Computed values

| compound | space group | case | functional | calculated energy gap [eV] |
|---|---|---|---|---|
| TiAuAl | Cmcm | - | DFT (r2SCAN) | 0.00 |
| YbPdZn | - | (001) film, approx. thickness 8 Å, Y instead of the outermost Yb | DFT (PBEsol) | 0.00 |
| V9Ir | C2/m | (100) surface, 12.0 Å thick layer | DFT (PBEsol) | 0.00 |
| VRu3 | - | (111) film, about 9 Å thick | DFT-LDA | 0.00 |